MnHfF₆ (R3̄, no. 148) by DFT-LDA => total magnetic moment per atom 0.6 Bohr magnetons per atom